We ran LAK on r²SCAN geometries on an In atom (neighbours O at 2.14, 2.15, 2.16, 2.17, 2.23 and 2.35 Å; nearest metal In at 2.96 Å; 5.13 Å from the defect) at an O vacancy (charge +1; the missing O was bonded to 1 In, 1 Ga and 2 Zn; nearest metals Ga at 1.9 Å, Zn at 2.2 Å, Zn at 2.3 Å, In at 2.5 Å and Zn at 3.3 Å) in amorphous InGaZnO4 (remark: not checked against measurements; a learned potential made the glass; it may ionize in a larger cell; the isotropic part lacks core polarization; this form is never the stable one in HSE06) and found that its isotropic hyperfine parameter a for In-115 is 127 MHz, its ¹¹⁵In hyperfine interaction along the principal axis of weakest coupling is 124 MHz, its ¹¹⁵In hyperfine interaction along the principal axis of second-strongest coupling is 124 MHz and its principal ¹¹⁵In hyperfine coupling constant of greatest magnitude is 132 MHz.
We ran GGA-PBEsol on a W-on-Si substitution in TiSi2 (space group Cmcm) (4c Si position, closest atom Si at 2.38 Å) (remark: not checked against measurements) and found that its relative formation energy of W (most stable site = 0) under extreme Ti-rich conditions, at which a native defect forms at no energy cost is 0.00 eV, its relative formation energy of W (most stable site = 0) under extreme Si-rich conditions, at which a native defect forms at no energy cost is 3.53 eV and its E_f − E_f,min for W sites at mid-range chemical potentials is 1.64 eV.
We ran r²SCAN+rVV10 on O vacancy in the vicinity of the a-InGaZnO4/a-SiO2 interface (5.9 Å into the amorphous SiO2 from interface 2, total charge 0, reaction: Si-Si + H2O → Si-OH + H-Si) (remark: one path at one site in one model; not checked against measurements) and found that its formation energy of the initial state from the neutral site and gas-phase H2O is -0.53 eV, its saddle-point energy relative to the neutral site and H2O at infinite separation is 1.33 eV and its EFS relative to neutral site + H2O(g) is -0.53 eV.
When the gas-phase dissociative ionization e⁻ + Ru(Me-amd)2 → Ru(Me-amd) + Me-amd⁺ (rearranged) + 2 e⁻ (Me-amd: N,N'-dimethylacetamidinato) is calculated with B2GP-PLYP-D3(BJ)//ωB97X-D3(BJ) (remark: not checked against measurements; a ground state's spin is unsure), the thermochemical onset at 0 K is 12.80 eV.
We ran ωB97M-V/SMD//B3LYP-D4 on the aqueous cleavage of the Ge-Ge bond of Ge(GeH3)(OH)2-GeH3 (a cluster model of germanium) by HF2⁻ (3 further explicit waters, etchant at 1 mol/L, associative path) (remark: this method missed its lab check; the change with temperature is unreliable; a lower path may exist; ωB97M-V's barriers for Ge and SiGe are far above those from measured etch rates) and found that its largest free energy barrier at 80 °C measured from the reactants or any preceding minimum is 140.8 kJ/mol and its lg(k/s⁻¹) per bond from Eyring theory at 80 °C and c(etchant) = 1 mol/L is -8.0.
When the reaction Rh(acac)* + O* → Rh* + CH3C(O)2CHC(CH3)O* on Rh(211) (acac: acetylacetonate) is calculated with optB88-vdW//rev-vdW-DF2 (remark: this method puts whole depositions too far uphill), the reaction energy at infinite separation of the adsorbed species is 0.91 eV.
When the aqueous cleavage of the Y-O bond of Y(OH)2(H2O)-OSi(OH)3 (a cluster model of a silicate of Y) by water (extra explicit H2O: 3, medium: pure water, reaction: hydrolysis) is calculated with ωB97M-V/SMD//B3LYP-D4 (remark: this method missed its lab check; the change with temperature is unreliable; the metal has fewer neighbors than in many solids, so may react far more easily than its film; the metal may hold too few waters; ωB97M-V's barriers on metals are below measured ones; forms with a further bridge, which can be much lower, were left out), the largest free energy barrier at 80 °C measured from the reactants or any preceding minimum is 50.3 kJ/mol, the decadic logarithm of the Eyring–Polanyi rate per bond in s⁻¹ at 80 °C in neat water is 5.4, the largest free energy barrier at 160 °C measured from the reactants or any preceding minimum is 53.1 kJ/mol and the decadic logarithm of the Eyring–Polanyi rate per bond in s⁻¹ at 160 °C in neat water is 6.6.
When polar orthorhombic (Pca2_1) ZrO2, La on 6.25% of cation sites, Ce on 3.12% of cation sites, compensating O vacancies on 1.56% of O sites (stress-free, one SQS (Zr29La2CeO63), homogeneous switching, polar layers become spacers and spacers become polar) is calculated with DFT-LDA (remark: not checked against measurements), the polarisation switching barrier is 27.7 meV per formula unit, the ΔE(reversed − initial), same dopant site occupancy is 19.0 meV per formula unit and the spontaneous polarization Ps (half the switched charge along c) is 45.5 μC cm⁻².
We ran RPBE on rescaled rev-vdW-DF2 geometries on N in place of one Si atom 2.5 Å below the Ni/Si-terminated NiSi(111) surface (axes b < a < c) (remark: the same calculation in rev-vdW-DF2 missed its lab check on pure metals; metastable, as the impurity lies lower away from the site) and found that its substitution energy of N for Si (N referenced to gas-phase NH3 minus 3/2 H2, Si to solid Si) is 4.03 eV and its energy of the impurity at this site relative to the same kind of site 4.9 Å deep (negative means more stable here) is -0.07 eV.
When tetrakis(dimethylamido)molybdenum adsorbed on model native oxide of Cu: Cu2O(100), bridging OH coverage 5.6 per nm² (in-plane cell area 1.43 nm²) is calculated with r²SCAN+rVV10, the shortest N–H distance between the molecule and the surface (N in the molecule, H in the surface) is 1.75 Å and the net charge of the adsorbed molecule by Bader charge analysis is 0.02 e.
When a pair of neutral Ca and Rh atoms in vacuum (energetically most favorable electronic state identified) is calculated with scalar-relativistic r²SCAN, the HOMO level at 2 Å separation is -3.40 eV.
When an adlayer of CH3 on Si-terminated IrSi(011) (axes b < a < c) (1.57 nm² cell) is calculated with rev-vdW-DF2 (remark: not checked against measurements), the ΔE_ads per adsorbate (mean, 0.6 nm^-2, negative = exothermic) is -2.70 eV, the ΔE_ads per adsorbate (mean, 2.5 nm^-2, negative = exothermic) is -2.71 eV, the ΔE_ads per adsorbate (mean, 5.1 nm^-2, negative = exothermic) is -2.67 eV, the ΔE_ads per adsorbate (mean, 6.4 nm^-2, negative = exothermic) is -2.51 eV, the ΔE_ads per adsorbate (mean, 7.6 nm^-2, negative = exothermic) is -2.38 eV and the ΔE_ads per adsorbate (mean, 8.9 nm^-2, negative = exothermic) is -2.25 eV.
We ran r²SCAN+rVV10 on a parallel bilayer of SnSe2 on GaSe with its upper layer shifted 7/12 of the cell's long diagonal from AbbA AbC stacking (sites lettered from the bottom, anions in capitals, strained to a common lattice, AbbA BcA is at 1/3) (remark: not checked against measurements) and found that its ΔE relative to the AbbA BcA configuration is 12.73 meV per unit cell, its vertical separation between the closest atomic planes of neighboring layers is 3.315 Å and its ΔV (top vacuum − bottom vacuum) is -18.8 mV.
When CH3CO* → CH3* + CO* on Ir(211) is calculated with RPBE//rev-vdW-DF2 (remark: not checked against measurements), the reaction energy at infinite separation of the adsorbed species is -0.86 eV.
We ran r²SCAN+rVV10 on the band of the Ge-H stretch of GeH bonded to two Si (one mode per cell) at the reacting site after the step H* + H* → H2(g) (with both atoms from the first of two neighbouring top atoms that aren't dimerised (SiH-H and GeH-H); each site atom also has an outer H) on H-covered Si(001)-2×1 (2.4 nm² cell) (remark: the product may have lower forms) and found that its mean bond length ⟨r⟩ of the stretching bonds is 1.542 Å and its Cartesian IFC between the bonded atoms in the bond direction is 15.0 eV/Å².
We ran HSE on a triply Si-backbonded Si dangling-bond defect with additional H close to where SiO2 meets the (001) face of silicon (0.8 Å from interface 2 on the Si side) (remark: one site in one model; shallow levels aren't counted; a lower structure may be missing) and found that its equilibrium charge state for any Fermi level position in the Si gap is 0.00 e.